DFT results

At the r²SCAN level, ScNbN₂ in P2₁/m, monoclinic shows a density of 6.30 g/cm³, an energy above competing phases of 137 meV/atom, a cohesive energy of 6.75 eV/atom and a states at Fermi level of 0.32 per eV per atom.

According to r2SCAN+rVV10, LiSeH in P-3m1 has a density of 2.44 g/cm³ and a cohesive energy of 2.86 eV/atom.

According to r2SCANh, HgTi2O5 in P-1 has a calculated least direct gap of 4.04 eV and a density of 5.70 g/cm³.

According to DD-r2SCANH with spin-orbit coupling, Y2Ni2O7 in Fd-3m has a calculated band gap of 1.6 eV.